{"formula": "In6WO12", "sg": "R-3, no. 148", "case": "-3% biaxial strain in the (0001) plane", "xc": "PET-OMAD-S+D3(BJ) (machine-learned potential)", "strain energy per atom [meV atom⁻¹]": 19.51, "average in-plane normal stress (+ tensile, − compressive) [GPa]": -8.961}
{"formula": "In3Ga2AlSb6", "sg": "C222", "xc": "DFT-PBEsol", "K_0 [GPa]": 47}
{"formula": "Sr2ZnO2ClBr", "sg": "I4mm, no. 107", "xc": "GAM", "remark": "without LO-TO splitting", "highest optical phonon frequency at Γ [cm^-1]": 474}
{"formula": "AlScZr2", "sg": "P4mm, no. 99", "xc": "MACE-MPA-0 (machine-learned potential)", "ΔE_f [eV atom⁻¹]": -0.21}
{"formula": "MoAlB4", "sg": "P6/mmm", "case": "-0.8% uniaxial strain along [1-100]", "xc": "DFT-PBEsol", "average transverse strain [%]": 0.153}
{"formula": "TiVI6", "sg": "P-31m, no. 162", "case": "on the lattice of ZrVI6", "xc": "r²SCAN+D3(BJ)", "remark": "without LO-TO splitting", "highest optical phonon frequency at Γ [cm^-1]": 223}
{"formula": "SnZn4Te5", "sg": "Imm2, no. 44", "xc": "DD-RSH-CAM+SOC", "calculated band-gap energy [eV]": 1.38}
{"formula": "GaAl2N3", "sg": "P3m1", "case": "+2% biaxial strain in the (0001) plane", "xc": "MS-PBEl", "strain energy per atom [meV atom⁻¹]": 10.21, "average in-plane normal stress (+ tensile, − compressive) [GPa]": 8.346}